Calculated properties

Crystal, Symmetry, Method, net magnetization [μB/atom]
TiPtCu2, "Pmn21, orthorhombic", DFT (r2SCAN), 0.00